triclinic Ga31O48B [P1] was studied in r2SCANh, where its computed band gap equals 3.9 eV.
Within r2SCAN meta-GGA, α-Ga5Fe6 is found to have a density of 7.84 g/cm³, an energy above competing phases of 11 meV/atom, a cohesive energy of 3.94 eV/atom and a states at Fermi level of 0.41 per eV per atom.
Within r2SCAN+rVV10, tetragonal intermetallic FePd4 [I4/m] is found to have a largest atomic moment of 3.55 μB, a magnetisation of 0.74 T, a size of the spin polarisation at Fermi level of 75 % and a lead of parallel spins over the best other order of 15 meV per magnetic atom.
Within r2SCAN+rVV10, rhombohedral InAsTe3(0001) surface [R3m] (remark: may be polar) is found to have a surface energy of 0.2 J/m².
Within r2SCAN+rVV10, the (132) surface of Ga4SnSb2Te [I-4] is found to have a surface energy of 0.7 J/m².
A (113)-oriented surface of orthorhombic Sc3AlSi2 (scandium aluminum silicide) [Cmcm] was studied in r2SCAN+rVV10, where its surface energy equals 1.5 J/m².
A (103)-oriented surface of orthorhombic La3Bi2Te (lanthanum bismuth telluride) [Immm] was studied in r2SCAN+rVV10, where its surface energy equals 0.6 J/m².
orthorhombic MgMn4O8 (magnesium manganese oxide) [Imm2] was studied in HSE06 hybrid DFT, where its largest atomic moment equals 3.29 μB, its magnetisation equals 0.00 T and its lead of parallel spins over the best other order equals -12 meV per magnetic atom.